Compound  Symmetry  Theory  Remark  Result
cubic Sn4BiSb3  Pm-3m  r2SCAN+rVV10  -  mean Bader basin volume V_Bader of Sn 26.2 Å^3; mean Bader basin volume V_Bader of Bi 31.8 Å^3; mean Bader basin volume V_Bader of Sb 32.1 Å^3
orthorhombic EuNiO3 perovskite  -  r2SCAN+U  -  volume magnetization μ0M 1.50 T; P(EF) 100 %
Pd8PtAs2  C2/m  DFT-r2SCAN  -  imaginary part of the interband dielectric function at 3 eV 12; imaginary part of the interband dielectric function at 5 eV 5.8
orthorhombic Y2Cu2Al  Immm  DFT-r2SCAN  metallic, and in good metals electrons carry most of the heat  B/G ratio 2.57; longitudinal sound velocity vL 4.78 km/s; transverse acoustic velocity 2.42 km/s; Debye-averaged speed of sound 2.71 km/s; Debye temp. 298 K; theoretical minimum κL 0.73 W m-1 K-1
tetragonal Sr2PdAu3Bi4  P-4m2  r2SCAN+rVV10  -  ρ × λ (worst axis) 47.2 ×10⁻¹⁶ Ω m²
Sr4Mn3O10  Cmce  r2SCAN+U  -  distance between the nearest manganese and oxygen atoms 1.79 angstrom; distance between the nearest strontium and oxygen atoms 2.41 angstrom
monoclinic NaGeO(PO4)  C2/c  r2SCAN shifted to the HSE06 gap  -  E_onset (direct absorption, α = 1/μm) 6.09 eV; calculated optical absorption onset relative to Eg 0.43 eV; E_onset (direct absorption, α = 10/μm) 6.94 eV; coefficient of direct absorption for 589 nm light 0.00 per μm; limiting efficiency of a 0.5-micrometre-thick solar cell based on the direct absorption spectrum 0.0 %
Ca2Pt4Si3Sb  P-4m2  DFT-r2SCAN  -  number of electrons in occupied 5p states per Sb atom 3.5; occupied Sb 5p band centre relative to EF -4.59 eV
rhombohedral GdTi6Sn4  R-3m  DFT-r2SCAN  -  bulk modulus B 101 GPa
hexagonal AgAu6Zn6  P6/mmm  DFT-r2SCAN  -  free-carrier plasma frequency 6.69 eV; Fermi velocity vF (rms) 10.0 ×10⁵ m/s; resistivity–mean free path product (ρλ) 11.6 ×10⁻¹⁶ Ω m²; plasma frequency along the direction where it is lowest 6.34 eV; maximum plasma energy ħω_p 7.33 eV; figure of merit ρλ along the optimal transport axis 10.3 ×10⁻¹⁶ Ω m²
orthorhombic PrFeSi2  Cmcm  DFT-r2SCAN  With all its spins parallel, the crystal lies 9.0 meV per spin above this order in r2SCAN, which is far less than in the model. So its spins don't follow the model, and none of these values can be relied on  Weiss temperature neglecting the 4f magnetic moments -498 K
orthorhombic Hf2Ir5Ga  Pbam  DFT-r2SCAN  -  N_5d(EF) of Hf in states/(eV·Hf atom) 0.11; N_5d(EF) of Ir in states/(eV·Ir atom) 0.63; N_4s(EF) of Ga in states/(eV·Ga atom) 0.016; N_4p(EF) of Ga in states/(eV·Ga atom) 0.087
Ti6FeAs2  P-62m  DFT-r2SCAN  With all its spins parallel, the crystal lies 0.79 meV per spin above this order in r2SCAN, which is far more than in the model. So its spins don't follow the model, and none of these values can be relied on  ΘCW 316 K
Li3Fe2GaO6  P-3m1  r2SCAN+U  -  E_form -2.03 eV atom⁻¹
orthorhombic CsTmZnTe3  Cmcm  r2SCAN+rVV10  -  energy separation between the two highest valence bands 0.10 eV
ScHf4Fe5  P4/mmm  DFT-r2SCAN  -  average volume per atom 15.2 Å³/atom